{"formula": "tetragonal scheelite bismuth vanadium tetraoxide", "case": "point defect Nb_Bi, 1-in-4 replacement", "xc": "AM05", "net spin magnetization integrated over the cell [μB]": 2, "maximum site-projected spin moment [μB]": 0.766}